Relaxed structures from a DFT study of Cr at the Σ5 (210)[001] symmetric tilt grain boundary in fcc Cu

They can include metastable forms and reference structures, such as a clean host or a free molecule. Learned potentials proposed many of the starting structures, and made any amorphous part.

A periodic cell (CrCu179, net moment 4.2 μB), relaxed in r2SCAN with the first 30 atoms held:
180
Lattice="10.727 0 0 3.5757 7.9954 0 0 0 24.6857" pbc="T T T"
Cu 2.682 3.903 0
Cu 6.257 3.903 0
Cu 9.833 3.903 0
Cu 4.47 7.901 0
Cu 8.045 7.901 0
Cu 11.621 7.901 0
Cu 4.47 2.358 1.133
Cu 8.045 2.358 1.133
Cu 11.621 2.358 1.133
Cu 6.257 6.355 1.133
Cu 9.833 6.355 1.133
Cu 13.409 6.355 1.133
Cu 2.682 0.771 1.672
Cu 6.257 0.771 1.672
Cu 9.833 0.771 1.672
Cu 4.47 4.769 1.672
Cu 8.045 4.769 1.672
Cu 11.621 4.769 1.672
Cu 2.682 0.771 23.013
Cu 6.257 0.771 23.013
Cu 9.833 0.771 23.013
Cu 4.47 4.769 23.013
Cu 8.045 4.769 23.013
Cu 11.621 4.769 23.013
Cu 4.47 2.358 23.553
Cu 8.045 2.358 23.553
Cu 11.621 2.358 23.553
Cu 6.257 6.355 23.553
Cu 9.833 6.355 23.553
Cu 13.409 6.355 23.553
Cu 2.682 3.204 2.558
Cu 6.257 3.204 2.558
Cu 9.833 3.204 2.558
Cu 4.47 7.201 2.559
Cu 8.045 7.201 2.559
Cu 11.621 7.201 2.558
Cu 0.893 1.564 3.398
Cu 4.47 1.564 3.398
Cu 8.044 1.565 3.398
Cu 2.682 5.561 3.401
Cu 6.256 5.562 3.401
Cu 9.833 5.562 3.4
Cu 4.469 3.979 4.152
Cu 8.043 3.98 4.151
Cu 11.621 3.979 4.152
Cu 6.256 7.977 4.152
Cu 9.833 7.977 4.15
Cu 13.408 7.977 4.15
Cu 2.681 2.38 4.957
Cu 6.257 2.382 4.96
Cu 9.832 2.381 4.959
Cu 4.468 6.377 4.964
Cu 8.044 6.378 4.962
Cu 11.621 6.376 4.961
Cu 0.891 0.774 5.769
Cu 4.47 0.775 5.77
Cu 8.044 0.775 5.77
Cu 2.683 4.768 5.779
Cu 6.254 4.773 5.777
Cu 9.831 4.771 5.774
Cu 8.043 3.177 6.548
Cu 11.62 3.171 6.549
Cu 9.835 7.171 6.547
Cu 13.406 7.169 6.548
Cu 4.469 3.174 6.551
Cu 6.255 7.172 6.55
Cu 2.68 1.571 7.354
Cu 6.26 1.571 7.359
Cu 9.828 1.571 7.356
Cu 4.465 5.564 7.371
Cu 8.044 5.57 7.364
Cu 11.622 5.557 7.36
Cu 2.679 3.957 8.186
Cu 6.256 3.972 8.174
Cu 9.832 3.966 8.171
Cu 4.459 7.969 8.159
Cu 8.05 7.969 8.16
Cu 11.621 7.961 8.164
Cu 4.474 2.383 8.925
Cu 8.044 2.387 8.928
Cu 11.612 2.384 8.926
Cu 6.25 6.391 8.929
Cu 9.85 6.375 8.921
Cu 13.393 6.37 8.926
Cu 6.276 0.744 9.755
Cu 9.812 0.746 9.754
Cu 2.677 0.767 9.75
Cu 4.465 4.729 9.777
Cu 11.619 4.732 9.781
Cu 8.045 4.758 9.759
Cu 6.283 3.188 10.64
Cu 9.804 3.194 10.647
Cu 4.438 7.172 10.594
Cu 8.068 7.18 10.593
Cu 2.679 3.153 10.696
Cu 11.624 7.17 10.669
Cu 0.838 1.605 11.196
Cu 4.518 1.606 11.196
Cu 8.044 1.583 11.21
Cu 2.682 5.572 11.208
Cu 6.255 5.591 11.2
Cu 9.826 5.593 11.207
Cu 6.235 0.026 12.341
Cu 9.853 0.02 12.342
Cr 2.676 0.078 12.342
Cu 4.493 4.031 12.342
Cu 8.037 4.045 12.342
Cu 11.596 4.037 12.342
Cu 0.839 1.609 13.488
Cu 4.517 1.61 13.488
Cu 8.044 1.586 13.475
Cu 2.682 5.577 13.476
Cu 6.255 5.593 13.485
Cu 9.826 5.597 13.477
Cu 2.679 3.157 13.988
Cu 6.282 3.191 14.045
Cu 9.803 3.197 14.036
Cu 11.623 7.173 14.014
Cu 4.438 7.176 14.09
Cu 8.066 7.183 14.09
Cu 6.275 0.747 14.929
Cu 9.812 0.749 14.929
Cu 2.677 0.77 14.935
Cu 4.464 4.733 14.909
Cu 11.619 4.735 14.903
Cu 8.044 4.761 14.925
Cu 4.473 2.387 15.759
Cu 8.043 2.391 15.757
Cu 11.611 2.388 15.758
Cu 6.25 6.394 15.755
Cu 9.849 6.379 15.763
Cu 13.392 6.374 15.758
Cu 2.678 3.96 16.499
Cu 6.256 3.974 16.511
Cu 9.832 3.969 16.513
Cu 4.459 7.971 16.525
Cu 8.049 7.971 16.524
Cu 11.621 7.963 16.52
Cu 2.68 1.573 17.331
Cu 6.26 1.574 17.326
Cu 9.827 1.574 17.328
Cu 4.465 5.567 17.314
Cu 8.044 5.572 17.321
Cu 11.622 5.559 17.324
Cu 4.468 3.176 18.134
Cu 8.043 3.18 18.137
Cu 11.62 3.174 18.137
Cu 6.254 7.175 18.135
Cu 9.835 7.173 18.138
Cu 13.405 7.171 18.137
Cu 0.891 0.775 18.915
Cu 4.47 0.776 18.914
Cu 8.044 0.776 18.914
Cu 2.683 4.769 18.906
Cu 6.254 4.774 18.908
Cu 9.831 4.772 18.91
Cu 2.681 2.381 19.728
Cu 6.257 2.382 19.725
Cu 9.831 2.382 19.726
Cu 4.468 6.378 19.721
Cu 8.044 6.378 19.723
Cu 11.621 6.377 19.724
Cu 4.469 3.98 20.534
Cu 8.044 3.981 20.535
Cu 11.621 3.98 20.534
Cu 6.257 7.977 20.534
Cu 9.833 7.978 20.535
Cu 13.408 7.978 20.535
Cu 0.894 1.563 21.288
Cu 4.47 1.563 21.287
Cu 8.045 1.564 21.287
Cu 2.682 5.561 21.284
Cu 6.256 5.561 21.285
Cu 9.833 5.561 21.285
Cu 2.682 3.204 22.127
Cu 6.257 3.204 22.127
Cu 9.833 3.205 22.127
Cu 4.469 7.201 22.126
Cu 8.045 7.201 22.126
Cu 11.621 7.201 22.127

A periodic cell (CrCu179, net moment 4.1 μB), relaxed in r2SCAN with the first 30 atoms held:
180
Lattice="10.727 0 0 3.5757 7.9954 0 0 0 24.6857" pbc="T T T"
Cu 2.682 3.903 0
Cu 6.257 3.903 0
Cu 9.833 3.903 0
Cu 4.47 7.901 0
Cu 8.045 7.901 0
Cu 11.621 7.901 0
Cu 4.47 2.358 1.133
Cu 8.045 2.358 1.133
Cu 11.621 2.358 1.133
Cu 6.257 6.355 1.133
Cu 9.833 6.355 1.133
Cu 13.409 6.355 1.133
Cu 2.682 0.771 1.672
Cu 6.257 0.771 1.672
Cu 9.833 0.771 1.672
Cu 4.47 4.769 1.672
Cu 8.045 4.769 1.672
Cu 11.621 4.769 1.672
Cu 2.682 0.771 23.013
Cu 6.257 0.771 23.013
Cu 9.833 0.771 23.013
Cu 4.47 4.769 23.013
Cu 8.045 4.769 23.013
Cu 11.621 4.769 23.013
Cu 4.47 2.358 23.553
Cu 8.045 2.358 23.553
Cu 11.621 2.358 23.553
Cu 6.257 6.355 23.553
Cu 9.833 6.355 23.553
Cu 13.409 6.355 23.553
Cu 2.681 3.196 2.56
Cu 6.259 3.197 2.561
Cu 9.833 3.196 2.562
Cu 4.469 7.192 2.56
Cu 8.046 7.194 2.562
Cu 11.621 7.193 2.56
Cu 0.891 1.55 3.399
Cu 4.47 1.553 3.398
Cu 8.047 1.551 3.4
Cu 2.679 5.546 3.4
Cu 6.259 5.548 3.402
Cu 9.833 5.548 3.401
Cu 4.468 3.961 4.153
Cu 8.048 3.961 4.157
Cu 11.618 3.959 4.156
Cu 6.254 7.959 4.15
Cu 9.836 7.959 4.152
Cu 13.407 7.957 4.153
Cu 2.677 2.359 4.959
Cu 6.261 2.358 4.961
Cu 9.832 2.354 4.968
Cu 4.466 6.352 4.962
Cu 8.047 6.355 4.965
Cu 11.621 6.351 4.964
Cu 0.887 0.745 5.775
Cu 4.47 0.747 5.761
Cu 8.049 0.745 5.778
Cu 2.676 4.741 5.779
Cu 6.26 4.74 5.776
Cu 9.834 4.739 5.784
Cu 4.468 3.142 6.547
Cu 6.252 7.135 6.543
Cu 9.838 7.136 6.548
Cu 8.051 3.135 6.561
Cu 11.613 3.137 6.562
Cu 13.405 7.137 6.553
Cu 2.682 1.533 7.347
Cu 6.256 1.531 7.352
Cu 9.83 1.528 7.382
Cu 4.469 5.523 7.361
Cu 8.048 5.517 7.362
Cu 11.615 5.523 7.371
Cu 8.044 7.912 8.136
Cu 2.673 3.92 8.179
Cu 6.263 3.919 8.175
Cu 9.831 3.91 8.212
Cu 4.47 7.924 8.169
Cu 11.617 7.919 8.182
Cu 4.469 2.346 8.918
Cu 8.038 2.33 8.949
Cu 11.624 2.333 8.947
Cu 6.259 6.329 8.915
Cu 9.825 6.325 8.925
Cu 13.411 6.329 8.918
Cu 2.723 0.692 9.719
Cu 6.208 0.681 9.73
Cu 9.833 0.676 9.784
Cu 4.474 4.69 9.763
Cu 8.041 4.699 9.781
Cu 11.614 4.7 9.789
Cu 4.487 7.109 10.63
Cu 8.027 7.137 10.643
Cu 6.265 3.141 10.67
Cu 2.673 3.151 10.668
Cu 11.616 7.095 10.655
Cr 9.829 3.045 10.949
Cu 1.014 1.446 11.185
Cu 7.925 1.433 11.186
Cu 4.462 1.563 11.196
Cu 2.706 5.563 11.196
Cu 6.248 5.555 11.203
Cu 9.81 5.584 11.212
Cu 2.72 0.021 12.349
Cu 9.843 0.108 12.317
Cu 4.469 4.05 12.34
Cu 6.199 0.027 12.35
Cu 7.957 4.147 12.403
Cu 11.701 4.166 12.395
Cu 0.887 1.72 13.431
Cu 8.051 1.709 13.432
Cu 4.462 1.647 13.466
Cu 2.718 5.695 13.467
Cu 6.215 5.671 13.48
Cu 9.832 5.665 13.477
Cu 6.23 3.249 14.046
Cu 2.701 3.264 14.04
Cu 9.832 3.28 13.999
Cu 4.467 7.292 14.025
Cu 11.628 7.265 13.995
Cu 8.032 7.233 14.054
Cu 2.668 0.827 14.895
Cu 6.267 0.813 14.886
Cu 9.829 0.835 14.883
Cu 4.462 4.822 14.925
Cu 8.028 4.818 14.914
Cu 11.637 4.831 14.908
Cu 4.466 2.444 15.746
Cu 8.043 2.451 15.732
Cu 11.617 2.456 15.732
Cu 9.838 6.449 15.746
Cu 13.409 6.461 15.745
Cu 6.244 6.455 15.755
Cu 0.886 0.038 16.5
Cu 4.468 0.032 16.498
Cu 8.048 0.032 16.49
Cu 2.68 4.028 16.508
Cu 6.252 4.027 16.509
Cu 9.833 4.029 16.49
Cu 2.677 1.623 17.308
Cu 6.259 1.62 17.303
Cu 9.83 1.626 17.303
Cu 4.464 5.625 17.32
Cu 8.044 5.624 17.312
Cu 11.622 5.622 17.312
Cu 4.468 3.22 18.127
Cu 8.046 3.222 18.121
Cu 11.617 3.221 18.123
Cu 6.255 7.223 18.129
Cu 9.834 7.221 18.123
Cu 13.405 7.222 18.128
Cu 0.89 0.815 18.901
Cu 4.47 0.815 18.899
Cu 8.045 0.815 18.898
Cu 2.679 4.811 18.906
Cu 6.257 4.813 18.903
Cu 9.832 4.812 18.898
Cu 2.68 2.412 19.716
Cu 6.258 2.412 19.713
Cu 9.832 2.412 19.714
Cu 4.468 6.412 19.72
Cu 8.046 6.412 19.716
Cu 11.619 6.41 19.718
Cu 2.682 0.009 20.53
Cu 6.258 0.008 20.528
Cu 9.831 0.007 20.53
Cu 4.47 4.004 20.529
Cu 8.046 4.005 20.526
Cu 11.619 4.004 20.528
Cu 0.893 1.581 21.281
Cu 4.47 1.582 21.28
Cu 8.045 1.582 21.28
Cu 2.681 5.579 21.282
Cu 6.259 5.58 21.281
Cu 9.833 5.579 21.28
Cu 2.682 3.213 22.123
Cu 6.258 3.213 22.122
Cu 9.832 3.213 22.124
Cu 4.47 7.212 22.125
Cu 8.046 7.212 22.124
Cu 11.62 7.212 22.125

A periodic cell (CrCu179, net moment 3.9 μB), relaxed in r2SCAN with the first 30 atoms held:
180
Lattice="10.727 0 0 3.5757 7.9954 0 0 0 24.6857" pbc="T T T"
Cu 2.682 3.903 0
Cu 6.257 3.903 0
Cu 9.833 3.903 0
Cu 4.47 7.901 0
Cu 8.045 7.901 0
Cu 11.621 7.901 0
Cu 4.47 2.358 1.133
Cu 8.045 2.358 1.133
Cu 11.621 2.358 1.133
Cu 6.257 6.355 1.133
Cu 9.833 6.355 1.133
Cu 13.409 6.355 1.133
Cu 2.682 0.771 1.672
Cu 6.257 0.771 1.672
Cu 9.833 0.771 1.672
Cu 4.47 4.769 1.672
Cu 8.045 4.769 1.672
Cu 11.621 4.769 1.672
Cu 2.682 0.771 23.013
Cu 6.257 0.771 23.013
Cu 9.833 0.771 23.013
Cu 4.47 4.769 23.013
Cu 8.045 4.769 23.013
Cu 11.621 4.769 23.013
Cu 4.47 2.358 23.553
Cu 8.045 2.358 23.553
Cu 11.621 2.358 23.553
Cu 6.257 6.355 23.553
Cu 9.833 6.355 23.553
Cu 13.409 6.355 23.553
Cu 2.682 3.206 2.556
Cu 6.257 3.206 2.559
Cu 9.833 3.205 2.559
Cu 4.47 7.202 2.561
Cu 8.044 7.201 2.561
Cu 11.622 7.202 2.558
Cu 0.893 1.565 3.4
Cu 4.469 1.565 3.399
Cu 8.045 1.566 3.399
Cu 2.684 5.562 3.402
Cu 6.255 5.565 3.402
Cu 9.832 5.563 3.4
Cu 4.469 3.981 4.154
Cu 8.043 3.984 4.151
Cu 11.621 3.981 4.152
Cu 6.256 7.979 4.157
Cu 9.833 7.979 4.151
Cu 13.408 7.978 4.152
Cu 2.681 2.384 4.956
Cu 6.257 2.384 4.961
Cu 9.832 2.384 4.96
Cu 4.467 6.38 4.969
Cu 8.044 6.382 4.965
Cu 11.622 6.377 4.958
Cu 0.888 0.778 5.774
Cu 4.472 0.777 5.774
Cu 8.045 0.778 5.772
Cu 2.679 4.769 5.783
Cu 6.255 4.778 5.778
Cu 9.834 4.774 5.773
Cu 8.044 3.18 6.548
Cu 9.845 7.171 6.546
Cu 13.398 7.17 6.549
Cu 4.47 3.177 6.553
Cu 11.618 3.176 6.554
Cu 6.252 7.18 6.561
Cu 2.681 1.579 7.353
Cu 6.261 1.574 7.36
Cu 9.825 1.576 7.363
Cu 4.458 5.562 7.373
Cu 8.05 5.577 7.359
Cu 11.622 5.566 7.369
Cu 2.68 3.958 8.195
Cu 6.266 3.976 8.17
Cu 9.822 3.984 8.169
Cu 4.444 7.96 8.166
Cu 8.067 7.963 8.165
Cu 11.62 7.975 8.175
Cu 4.494 2.412 8.939
Cu 8.043 2.403 8.933
Cu 11.592 2.401 8.935
Cu 6.254 6.364 8.918
Cu 9.841 6.392 8.939
Cu 13.398 6.384 8.941
Cr 2.683 0.753 9.824
Cu 6.259 0.771 9.769
Cu 9.823 0.76 9.774
Cu 11.616 4.748 9.771
Cu 4.461 4.766 9.795
Cu 8.051 4.782 9.775
Cu 9.806 3.211 10.647
Cu 2.678 3.206 10.705
Cu 6.281 3.242 10.654
Cu 4.415 7.184 10.708
Cu 8.101 7.192 10.707
Cu 11.613 7.203 10.654
Cu 0.824 1.639 11.245
Cu 8.036 1.616 11.213
Cu 4.541 1.654 11.246
Cu 2.64 5.603 11.224
Cu 9.862 5.594 11.222
Cu 6.262 5.661 11.209
Cu 4.475 4.077 12.347
Cu 8.044 4.065 12.345
Cu 2.681 0.058 12.386
Cu 6.277 0.052 12.364
Cu 9.806 0.054 12.363
Cu 11.608 4.041 12.359
Cu 0.899 1.588 13.504
Cu 4.459 1.588 13.502
Cu 8.043 1.6 13.482
Cu 2.677 5.594 13.487
Cu 6.258 5.591 13.479
Cu 9.83 5.595 13.486
Cu 2.682 3.185 14.025
Cu 6.252 3.181 14.014
Cu 9.831 3.18 14.022
Cu 4.465 7.176 14.033
Cu 8.046 7.177 14.035
Cu 11.617 7.181 14.039
Cu 2.679 0.749 14.936
Cu 6.258 0.754 14.919
Cu 9.828 0.75 14.919
Cu 4.468 4.747 14.912
Cu 8.042 4.744 14.911
Cu 11.617 4.745 14.916
Cu 4.468 2.392 15.762
Cu 8.041 2.39 15.754
Cu 11.618 2.391 15.763
Cu 6.255 6.384 15.753
Cu 9.831 6.387 15.757
Cu 13.406 6.386 15.757
Cu 2.68 3.971 16.508
Cu 6.256 3.97 16.506
Cu 9.829 3.97 16.507
Cu 4.464 7.967 16.513
Cu 8.046 7.968 16.512
Cu 11.618 7.968 16.513
Cu 2.68 1.574 17.326
Cu 6.256 1.573 17.322
Cu 9.83 1.573 17.321
Cu 4.468 5.568 17.318
Cu 8.043 5.569 17.318
Cu 11.619 5.569 17.32
Cu 4.469 3.178 18.136
Cu 8.043 3.178 18.133
Cu 11.619 3.179 18.135
Cu 6.256 7.175 18.131
Cu 9.832 7.174 18.135
Cu 13.407 7.174 18.135
Cu 0.892 0.776 18.909
Cu 4.469 0.776 18.91
Cu 8.044 0.776 18.91
Cu 2.681 4.773 18.908
Cu 6.257 4.773 18.907
Cu 9.831 4.773 18.908
Cu 2.681 2.383 19.724
Cu 6.257 2.382 19.723
Cu 9.832 2.382 19.723
Cu 4.469 6.379 19.721
Cu 8.044 6.379 19.721
Cu 11.62 6.379 19.723
Cu 4.47 3.981 20.533
Cu 8.045 3.981 20.533
Cu 11.62 3.981 20.534
Cu 6.257 7.979 20.532
Cu 9.832 7.978 20.533
Cu 13.408 7.978 20.533
Cu 0.894 1.564 21.285
Cu 4.47 1.564 21.285
Cu 8.045 1.564 21.286
Cu 2.682 5.561 21.285
Cu 6.258 5.562 21.284
Cu 9.832 5.561 21.285
Cu 2.682 3.204 22.126
Cu 6.258 3.204 22.126
Cu 9.833 3.204 22.126
Cu 4.47 7.201 22.125
Cu 8.045 7.201 22.125
Cu 11.621 7.201 22.126

A periodic cell (CrCu179, net moment 3.9 μB), relaxed in r2SCAN with the first 30 atoms held:
180
Lattice="10.727 0 0 3.5757 7.9954 0 0 0 24.6857" pbc="T T T"
Cu 2.682 3.903 0
Cu 6.257 3.903 0
Cu 9.833 3.903 0
Cu 4.47 7.901 0
Cu 8.045 7.901 0
Cu 11.621 7.901 0
Cu 4.47 2.358 1.133
Cu 8.045 2.358 1.133
Cu 11.621 2.358 1.133
Cu 6.257 6.355 1.133
Cu 9.833 6.355 1.133
Cu 13.409 6.355 1.133
Cu 2.682 0.771 1.672
Cu 6.257 0.771 1.672
Cu 9.833 0.771 1.672
Cu 4.47 4.769 1.672
Cu 8.045 4.769 1.672
Cu 11.621 4.769 1.672
Cu 2.682 0.771 23.013
Cu 6.257 0.771 23.013
Cu 9.833 0.771 23.013
Cu 4.47 4.769 23.013
Cu 8.045 4.769 23.013
Cu 11.621 4.769 23.013
Cu 4.47 2.358 23.553
Cu 8.045 2.358 23.553
Cu 11.621 2.358 23.553
Cu 6.257 6.355 23.553
Cu 9.833 6.355 23.553
Cu 13.409 6.355 23.553
Cu 2.684 3.203 2.558
Cu 6.257 3.204 2.558
Cu 9.831 3.202 2.558
Cu 4.469 7.203 2.561
Cu 8.043 7.201 2.558
Cu 11.624 7.198 2.56
Cu 0.893 1.563 3.404
Cu 4.471 1.563 3.399
Cu 8.043 1.56 3.4
Cu 2.684 5.562 3.401
Cu 6.256 5.564 3.401
Cu 9.83 5.56 3.399
Cu 8.041 3.978 4.15
Cu 11.62 3.982 4.137
Cu 9.833 7.969 4.147
Cu 4.473 3.98 4.153
Cu 6.257 7.979 4.156
Cu 13.408 7.976 4.159
Cu 2.687 2.38 4.958
Cu 6.258 2.378 4.963
Cu 9.824 2.378 4.958
Cu 4.471 6.381 4.966
Cu 8.044 6.375 4.962
Cu 11.618 6.371 4.966
Cu 0.89 0.779 5.787
Cu 4.485 0.767 5.77
Cu 8.029 0.763 5.772
Cu 2.686 4.773 5.772
Cu 6.259 4.77 5.777
Cu 9.825 4.771 5.771
Cu 11.618 3.185 6.519
Cu 4.478 3.169 6.552
Cu 8.037 3.171 6.554
Cu 6.262 7.174 6.55
Cu 9.832 7.165 6.56
Cu 13.402 7.162 6.557
Cu 2.706 1.561 7.348
Cu 9.805 1.556 7.35
Cu 6.256 1.568 7.378
Cu 4.484 5.563 7.362
Cu 8.033 5.574 7.367
Cu 11.615 5.557 7.375
Cu 2.706 3.994 8.166
Cu 6.258 3.963 8.187
Cu 9.803 3.995 8.168
Cu 4.471 7.938 8.173
Cu 8.046 7.966 8.184
Cu 11.614 7.959 8.188
Cu 4.454 2.39 8.943
Cu 8.058 2.386 8.944
Cr 11.618 2.392 8.946
Cu 6.262 6.379 8.94
Cu 9.823 6.392 8.946
Cu 13.408 6.386 8.938
Cu 2.696 0.731 9.798
Cu 9.815 0.728 9.802
Cu 6.253 0.759 9.782
Cu 8.041 4.749 9.786
Cu 4.469 4.753 9.784
Cu 11.617 4.792 9.793
Cu 2.687 3.197 10.704
Cu 6.253 3.191 10.666
Cu 9.824 3.188 10.706
Cu 4.474 7.183 10.663
Cu 8.052 7.181 10.68
Cu 11.602 7.191 10.691
Cu 4.472 1.603 11.22
Cu 8.033 1.607 11.221
Cu 2.685 5.612 11.217
Cu 6.257 5.601 11.218
Cu 9.821 5.592 11.223
Cu 0.895 1.568 11.262
Cu 2.687 0.048 12.36
Cu 6.25 0.056 12.355
Cu 9.825 0.05 12.36
Cu 11.621 4.048 12.351
Cu 4.479 4.062 12.357
Cu 8.026 4.056 12.359
Cu 0.892 1.608 13.518
Cu 4.47 1.608 13.485
Cu 8.038 1.606 13.486
Cu 2.679 5.602 13.483
Cu 6.255 5.611 13.486
Cu 9.83 5.601 13.485
Cu 2.685 3.195 14.027
Cu 6.253 3.197 14.034
Cu 9.825 3.194 14.026
Cu 4.465 7.194 14.027
Cu 8.047 7.192 14.03
Cu 11.615 7.19 14.027
Cu 2.686 0.761 14.919
Cu 6.255 0.761 14.917
Cu 9.824 0.76 14.919
Cu 4.468 4.762 14.916
Cu 8.041 4.76 14.916
Cu 11.619 4.754 14.911
Cu 4.468 2.4 15.757
Cu 8.041 2.4 15.757
Cu 11.618 2.404 15.768
Cu 6.255 6.398 15.757
Cu 9.831 6.396 15.755
Cu 13.405 6.396 15.754
Cu 2.682 3.98 16.509
Cu 6.255 3.98 16.511
Cu 9.829 3.98 16.508
Cu 4.467 7.978 16.508
Cu 8.045 7.976 16.511
Cu 11.617 7.976 16.509
Cu 2.681 1.58 17.321
Cu 6.256 1.58 17.321
Cu 9.83 1.58 17.32
Cu 4.468 5.579 17.32
Cu 8.043 5.578 17.32
Cu 11.62 5.576 17.317
Cu 4.469 3.185 18.135
Cu 8.044 3.185 18.134
Cu 11.619 3.186 18.137
Cu 6.256 7.182 18.134
Cu 9.832 7.181 18.133
Cu 13.407 7.182 18.132
Cu 0.893 0.782 18.908
Cu 4.469 0.782 18.909
Cu 8.044 0.782 18.908
Cu 2.681 4.78 18.908
Cu 6.256 4.78 18.909
Cu 9.832 4.779 18.908
Cu 2.681 2.387 19.723
Cu 6.257 2.387 19.723
Cu 9.832 2.386 19.722
Cu 4.469 6.385 19.722
Cu 8.045 6.385 19.722
Cu 11.62 6.384 19.721
Cu 4.469 3.985 20.533
Cu 8.045 3.985 20.533
Cu 11.621 3.985 20.534
Cu 6.257 7.983 20.533
Cu 9.833 7.983 20.532
Cu 13.408 7.982 20.533
Cu 0.894 1.567 21.285
Cu 4.47 1.567 21.285
Cu 8.045 1.567 21.285
Cu 2.682 5.565 21.284
Cu 6.258 5.565 21.285
Cu 9.833 5.565 21.285
Cu 2.682 3.206 22.126
Cu 6.258 3.206 22.126
Cu 9.833 3.206 22.126
Cu 4.47 7.204 22.126
Cu 8.045 7.203 22.126
Cu 11.621 7.203 22.125
